formula, space group, functional, remark, result
lithium aluminum hexafluoride (Li3AlF6), Fm-3m, HSE, -, calculated minimum direct band gap 8.99 eV
MgRh6Ir, Fm-3m, GGA-PBEsol, -, magnetic moment 0.0 μB per atom
SrAl2Se4, I422, G0W0 from r²SCAN, -, "calculated Eg (G0W0, target gap for shifting the spectrum) 4.70 eV; calculated Eg (G0W0) 4.70 eV"
ZnCl2, Pna21, r²SCAN+rVV10, without LO-TO splitting, ω_max(Γ) 315 cm^-1
BaBiAuO2, Cmcm, r²SCAN, -, magnetic moment 0.0 μB per atom
Cs3Nb(O2)4, I-42m, r²SCAN, -, ion-clamped dielectric constant 2.81; lowest optical phonon frequency at Γ 41 cm^-1; highest zone-centre vibrational frequency including the LO shift 908 cm^-1; average frequency of the IR-active modes 66 cm^-1
Ba5Te4I6, P4/n, r²SCAN+rVV10, -, formation enthalpy -1.8 eV per atom
HgCdSbBr, Pmma, r²SCAN+D4, -, formation enthalpy -0.4 eV per atom